(2×1) Si(001) with H termination everywhere else, band of the rock of SiH2 bonded to Cl and Ge (one mode per cell) at the reacting site after the step SiH2Cl2(g) → SiH2Cl* + Cl* (at neighbouring atoms of two dimers in one row (bare Ge and bare Ge)), cell area 2.4 nm²
functional: DFT (PBEsol)
remark: the product may have lower forms
band position (harmonic approximation): 444 1/cm

OH-terminated amorphous SiO2 (4.1 OH nm⁻²), band of the symmetric C-H stretch of CH3 bonded to N (2 modes per cell) at the reacting site before the step O-H* + O-SiMe2(NMe2)* → (O)2SiMe2* + HNMe2 (earlier: SiMe2(NMe2)2 binds at O-H and loses NMe2 as HNMe2), cell area 1.5 nm²
functional: rev-vdW-DF2
remark: such values missed their lab check in r2SCAN+rVV10; one small patch, and a learned potential made the glass
intensity-weighted average harmonic wavenumber: 2849 1/cm